Computed values

Cd2Zn4S3Se3 [Pm], neutral Zn vacancy (site 2 of 4), 24-atom cell, from the pure elements
functional: r²SCAN+D4
ΔE$_{f}$: 4.04 eV

Mo$_{2}$WHfSi$_{8}$ [Cmmm], neutral vacant Si site (VSi) (next to 4 Mo, 5 Si and 1 W), 24-atom supercell, elemental reference states
functional: BLYP
remark: doubtful: it includes the strain energy of another functional's geometry
ΔE$_{f}$: 1.51 eV

Ni$_{3}$ScB$_{2}$ [Imma], neutral vacant Ni site (VNi) (4-fold site), 36-atom supercell, elemental reference states
functional: DFT-r2SCAN
ΔE$_{f}$: 2.47 eV

Sn$_{4}$Ge$_{2}$STe$_{5}$ [P3m1], neutral Ge on the Te site (GeTe) (site 1 of 5), 36-atom supercell, elemental reference states
functional: DFT-HSE06
remark: doubtful: it includes the strain energy of another functional's geometry
ΔE$_{f}$: 1.27 eV

SnAlAu$_{2}$Ba [P4/nmm], neutral Sn on the Au site (SnAu) (4-fold site), 30-atom supercell, elemental reference states
functional: PET-MAD-S 1.6 (machine-learned potential)
remark: doubtful: a label or description may not fit the structure that was computed
ΔE$_{f}$: 0.71 eV

Zr$_{2}$Ti$_{4}$C$_{5}$ [R-3m], neutral Ti self-interstitial (Ti$_{\mathrm{i}}$), 33-atom supercell, elemental reference states
functional: PET-OMat-S (machine-learned potential)
ΔE$_{f}$: 1.65 eV

CuY$_{2}$Se [P2$_{1}$/m], neutral Y self-interstitial (Y$_{\mathrm{i}}$), 32-atom supercell, elemental reference states
functional: DFT-HSE06
remark: doubtful: it includes the strain energy of another functional's geometry
ΔE$_{f}$: 3.94 eV

Al$_{8}$CoZr$_{2}$ [P4/mmm], neutral Zr self-interstitial (Zr$_{\mathrm{i}}$), 33-atom supercell, elemental reference states
functional: DFT-HSE06
remark: doubtful: it includes the strain energy of another functional's geometry
ΔE$_{f}$: 1.76 eV